DFT results

compound & space group & case & method & remark & result \\
\hline
alpha-quartz SiO2 & P3221 & interstitial H next to interstitial H, net spin 1 μB at charge -1 and 0 μB at charge -2 & HISS & one charge is never the lowest (negative U); the pair isn't bound at some charges; such values missed their lab check & E(q = -1, R$_{eq}$ of q = -2) − E(q = -1, R$_{eq}$ of q = -1) 2.71 eV; E(q = -2, R$_{eq}$ of q = -1) − E(q = -2, R$_{eq}$ of q = -2) 2.77 eV \\
monoclinic hafnium dioxide & - & Si substituting for Hf, M$_{tot}$ = 1 μ_B at q = +1, M$_{tot}$ = 0 μ_B at q = 0 & HSE06 hybrid DFT & from an extrapolated curve; such values missed their lab check & E(q = +1, R$_{eq}$ of q = 0) − E(q = +1, R$_{eq}$ of q = +1) 1.16 eV; Huang-Rhys parameter for charge state +1, from the relaxed geometry of charge state 0 35 \\